crystal  symmetry  functional  remark  mixing energy relative to NbRuSi and NbCoSi in the P-62m structure [meV/atom]
Nb3CoRu2Si3  Amm2  MACE-MPA-0 (machine-learned potential)  doubtful: the cell and its end members may not have kept one structure  -1.775